First-principles data

[r2SCAN on HSE06 geometries] zinc-blende SiGe in F-43m, manganese on the silicon site, an ordered alloy, charge 0, spin 3/2, about C3v symmetry, nucleus: Ge with 3 Si at 2.38 Å and 1 Mn at 2.45 Å, 2.45 Å from the atom with the most spin (remark: may be spin-contaminated; sensitive to the k-mesh): Voronoi atomic spin population ρ = 0.014 electrons
[HSE06 on r2SCAN geometries] amorphous In-Ga-Zn oxide (In:Ga:Zn = 3:1:1), In atom (neighbours O at 2.05, 2.06, 2.11, 2.14 and 2.60 Å; nearest metal Ga at 3.09 Å; 2.29 Å from the defect) at an O vacancy with one H 2.9 Å away (charge 0; as H on metal; the missing O was bonded to 2 In, 1 Ga and 1 Zn; the metals nearest to the vacant site are Ga at 1.6 Å, In at 2.2 Å, In at 2.3 Å, Zn at 2.4 Å and Ga at 3.2 Å) (remark: not checked against measurements; a learned potential made the glass; the structure isn't a minimum in HSE06; it may ionize in a larger cell; this method's Ga and In couplings were 30 to 70% too small in two measured radicals; the isotropic part lacks core polarization; this form is never the stable one in HSE06): A_iso(¹¹⁵In) = 80.3 MHz, ¹¹⁵In HFCC (smallest-magnitude principal component) = 74.0 MHz, principal ¹¹⁵In hyperfine coupling constant of intermediate magnitude = 75.1 MHz, ¹¹⁵In A-tensor principal value (largest by absolute value) = 91.8 MHz
[LAK on r2SCAN geometries] GaAlAs2 (P-4m2) with Si on 1.56% of the As sites (3.4×10²⁰ cm⁻³), ordered alloy, periodic array of neutral dopants, at the undoped r2SCAN lattice, no spin-orbit coupling (remark: not checked against measurements): Fermi level position below the valence band maximum of the undoped host at the same hole concentration with a jellium background = 0.120 eV
[HISS] zinc-blende ZnSe in F-43m, vacancy of Se, net spin 0 μB at charge +2 and 1 μB at charge +1 (remark: one charge is never the lowest (negative U)): mass-weighted structural difference ΔQ = (Σ m_i ΔR_i²)^½ between charge states +2 and +1 = 7.75 amu^½ Å, maximum atomic displacement between charge states +2 and +1 = 0.75 Å